Simulation summary

crystal, space group, system, functional, remark, result
YRu2Ga2B, "P4/mmm, tetragonal", "neutral antisite ruthenium on the gallium sublattice, 24-atom supercell", PBEsol, -, density of states N(E) averaged over approximately EF ± 0.4 eV 0.491 states/eV per atom
TaN, "P-62m, hexagonal", "zinc dopant on a tantalum site (6-fold site), sublattice concentration 1/18", HSE06, -, substitution energy 4.27 eV
Zr2Ta3Si4, P21/c, "(010) surface, 13.6 Å film", r²SCAN, -, avg. NN distance rNN 2.569 Å; z_max − z_min of the slab's atomic positions 12.46 Å; shortest interatomic distance 2.412 Å
Mn2Zn5, "C2/c, monoclinic", -, PBEsol, not the ground state, density of states N(E) averaged over approximately EF ± 0.4 eV 0.604 states/eV per atom; spin polarization near EF -33.88 %; G_VRH 50.50 GPa; VRH Young's modulus 130.1 GPa; max. atomic spin moment ms 2.807 μ_B; polycrystalline Poisson's ratio ν (Hill average) 0.288
eulytite (Bi4Si3O12), -, "mercury dopant on a bismuth site, sublattice concentration 1/8", SevenNet-l3i5 (machine-learned potential), -, substitution energy 4.17 eV
LiCdInSe3, "Cm, monoclinic", -, PBEsol, -, electron effective mass m* 0.14 m0
WPtNi, "I4mm, tetragonal", -, vdW-DF-cx, doubtful: it includes the strain energy of another functional's geometry, ΔHf -0.16 eV/atom
Mg2PtSn, P63/mmc, "(11-20) surface, 11.5 Å film", PBEsol, doubtful, density of states N(E) averaged over approximately EF ± 0.2 eV 0.259 states/eV per atom